HSE06 predicts that Ti on B's site in zinc-blende BP (F-43m) has a distance from the Ti atom to its nearest neighbour, P (charge +1) of 2.21 Å and a displacement of the Ti atom from the lattice site (charge +1) of 0.86 Å.